Calculated properties

Formula  Symmetry  System  Method  Remark  Result
N/Au(111) (single adatom)  -  -  r2SCAN+rVV10  this method missed its lab check on barriers  lowest hopping diffusion barrier 0.665 eV
interstitial O atom in the vicinity of the a-HfO$_{2}$/a-Al$_{2}$O$_{3}$ interface  -  in a-HfO$_{2}$ 4.4 Å from interface 2, nearest neighbours 1 Hf + 2 O when q = +2, 3 Hf when q = -2, E$_{F}$ set at the a-HfO$_{2}$ valence-band edge, reference O$_{2}$ molecules  HISS  one site in one model; not converged with the cell's size; not checked against measurements  defect formation energy in charge state -1 3.27 eV; defect formation energy in charge state -2 4.35 eV
beta-molybdenum disilicide  P6$_{2}$22  Pt interstitial  r2SCAN meta-GGA  may be far off, from a poor partition  QTAIM charge of the Pt atom with the defect in the 0 charge state -3.08 e
ordered Hf$_{0.5}$Zr$_{0.5}$O$_{2}$  Pc  F on the O site adjacent to Sr on the Hf site, polar orthorhombic phase, Hf and Zr in alternate (001) planes, charge 0, spin 1/2, on the O site with 2 Hf and 1 Zr at a mean 2.11 Å, about C1 symmetry, nucleus: Zr with 7 O at 2.06 to 2.21 Å, 3.18 Å from the atom with the most spin  DD-PBE0 on HSE06 geometries  this charge is never the stable one; the defect's images may have set the spin's place  ⁹¹Zr quadrupole coupling constant C$_{Q}$ 19.6 MHz; spin density integrated over the atom's Voronoi cell -0.006 electrons
loss of one H atom from adsorbed HCOOH to the Ru(10$\bar{1}$5) surface, leaving COOH* and H*, at an oxygen precoverage of 8.9 atoms per nm²  -  periodic surface cell of 1.35 square nanometres  harmonic transition-state theory on RPBE//rev-vdW-DF2  the layer rearranges into a higher form than its reference, and a lower one may exist; the search may have missed a lower arrangement of the layer; any barrier to entering the layer is left out  common logarithm of the reaction probability per surface collision from the gas phase at 300 °C, layer blocking not included -11.1
bare monoclinic HfO2(001)  -  ordered monolayer of the phosphonic acid C11H23O3P (R-PO(OH)2 → RPO3H* + H*, R = undec-10-enyl, H* on a surface anion)  rev-vdW-DF2  not checked against measurements; the surface may rebuild to a lower form; a small difference, which magnifies errors; at one density or more, includes a rearrangement of the surface; at one density or more, protons moved, so the layer isn't quite the equation's product  differential reaction energy per molecule from 2.53 to 3.79 molecules/nm² (negative = favorable) -3.7 eV
(0001)-oriented β-Si$_{3}$N$_{4}$ covered by OH and NH species at respective areal densities of 6.0 and 6.0 per nm²  -  etch step (*N)SiF3 + HF(g) + HF(g) → *NH + HF(g) + SiF4(g) (HF breaking the last Si-N back bond, with a second HF as the proton's relay; once the site has reacted with 2 HF), lateral cell size: 1.50 nm²  HSE06-D3(BJ)//r2SCAN+rVV10 with a ωB97M-V cluster correction  r2SCAN+rVV10 missed its lab check on barriers; the surface is metastable, as it has a lower form  energy of the transition state with respect to the infinitely separated reactants 0.63 eV
amorphous InGaZnO4 of low density (5.24 g/cm³)  -  Ga atom (with a share of the trapped electrons; neighbours O at 1.86, 1.93 and 1.93 Å; nearest metal Ga at 2.55 Å; 1.32 Å from the defect) at an O vacancy (charge 0; the missing O was bonded to 2 Ga and 1 Zn; nearest metals Ga at 1.3 Å, Ga at 1.5 Å, Zn at 3.1 Å, Ga at 3.9 Å and In at 3.9 Å)  HSE06 ΔSCF on r2SCAN geometries  not checked against measurements; a learned potential made the glass  Ga 2p core-level binding energy shift relative to the Ga average in the defect-free film -0.45 eV
amorphous multicomponent oxide with In, Ga and Zn cations in a mole ratio of 1:3:6  -  O atom (bonded to 1 In and 2 Zn; 2.92 Å from the defect) at interstitial H (charge -1; as H on metal; nearest metals Zn at 1.6 Å, Zn at 1.7 Å, Zn at 2.9 Å, Zn at 3.1 Å and Zn at 3.2 Å)  r2SCAN meta-GGA  such values missed their lab check; a learned potential made the glass; usually not the lowest form at this charge; includes a lasting rearrangement of the glass  ¹⁷O quadrupole coupling constant (C_Q) 4.48 MHz; EFG asymmetry parameter η 0.15
amorphous SiO$_{2}$ surface with 4.1 OH groups per nm²  -  band of the bend of OH bonded to Si (mixed with the Si-O stretch of OH bonded to Si; one mode per cell) at the reacting site before the step O-H* + O-Hf(NEtMe)3* → (O)2Hf(NEtMe)2* + HNEtMe (earlier: Hf(NEtMe)4 binds at O-H and loses NEtMe as HNEtMe), slab model with a cell area of 1.5 nm²  r2SCAN+rVV10  not checked against measurements; one small patch, and a learned potential made the glass  infrared intensity I$_{⊥}$ (per cell, field perpendicular to the surface plane) 0.1 km/mol
gaseous Ir(thd)(CO)2  -  name: dicarbonyl(2,2,6,6-tetramethyl-3,5-heptanedionato)iridium  binary-encounter-Bethe (BEB) theory on G0W0 levels//ωB97X-D3(BJ)  not checked against measurements  k$_{ion}$ (Maxwellian electrons, k$_{BT}$ = 2 eV) 1.3e-15 m³/s; k$_{ion}$ (Maxwellian electrons, k$_{BT}$ = 3 eV) 9.4e-15 m³/s; k$_{ion}$ (Maxwellian electrons, k$_{BT}$ = 5 eV) 5.9e-14 m³/s; k$_{ion}$ (Maxwellian electrons, k$_{BT}$ = 10 eV) 3e-13 m³/s
Al$_{7}$BN$_{8}$  Cm  P on the N site, ordered alloy, substitution at a 2a site surrounded by 1 boron and 3 aluminum atoms, on average 1.83 Å away  r2SCAN meta-GGA  -  nearest-neighbour P–N distance, charge state +6 1.73 angstrom; off-center displacement of P (charge state +6) 1.77 angstrom; nearest-neighbour P–N distance, charge state +4 1.76 angstrom; off-center displacement of P (charge state +4) 1.36 angstrom; nearest-neighbour P–N distance, charge state +2 1.87 angstrom; off-center displacement of P (charge state +2) 0.27 angstrom
titanium disilicide (TiSi$_{2}$)  Fddd  cleavage fracture on (111) planes, C54 phase, b < a < c, cleaved at the 0.93 Å interlayer spacing, both surfaces Si-terminated  r2SCAN meta-GGA  r2SCAN probably overstates the clean faces' magnetism  unrelaxed E$_{sep}$ (opening δ = 0.15 Å) 0.126 J/m^2; unrelaxed E$_{sep}$ (opening δ = 0.3 Å) 0.430 J/m^2; unrelaxed E$_{sep}$ (opening δ = 0.45 Å) 0.828 J/m^2; unrelaxed E$_{sep}$ (opening δ = 0.6 Å) 1.260 J/m^2; unrelaxed E$_{sep}$ (opening δ = 0.8 Å) 1.831 J/m^2; unrelaxed E$_{sep}$ (opening δ = 1.05 Å) 2.474 J/m^2
diamond (carbon)  -  substitutional As atom adjacent to a C self-interstitial, charge +2, spin 1/2, about Cs symmetry, nucleus: As with 4 C at 1.78 to 1.82 Å, part of the defect, 2.35 Å from the atom with the most spin  DD-PBE0 on HSE06 geometries  the isotropic part lacks core polarization  ⁷⁵As isotropic hyperfine coupling constant a$_{iso}$ -35.7 MHz; ⁷⁵As anisotropic hyperfine constant b (A∥ = a + 2b) -3.69 MHz
RhAl  Pm-3m  Bi migration by the vacancy mechanism, on Rh's site, paired with a vacancy of Rh  optB86b-vdW on r2SCAN geometries  not checked against measurements; an upper bound; activation energies built on it missed their lab check  migration barrier in all three dimensions 3.17 eV; maximum saddle-point energy of the dopant-moving jumps, with the lowest dopant–vacancy pair as zero 1.50 eV
an N vacancy with added O near the interface of pseudomorphic Al0.25Ga0.75N on GaN(0001)  -  1.0 Å into the Al0.25Ga0.75N from interface 1, the Ga face, (0001), of GaN against Al0.25Ga0.75N  HSE06 hybrid DFT  one site in one model; shallow levels aren't counted  lowest-energy charge state over the entire GaN bandgap 1 e